{"formula": "diffusion of the pair of substitutional S and a vacancy on Si sites along the coincidence interface of tetragonal MoSi2(110) with Ru(0001)", "case": "7:19 surface cells in registry, relative rotation 4.2°, ruthenium strained by 1.6% and 1.3%", "xc": "RPBE", "remark": "the same calculation in r2SCAN missed its lab check; an idealized interface", "segregation energy referenced to the identical defect in bulk MoSi2 (negative values favor segregation) [eV]": -0.96}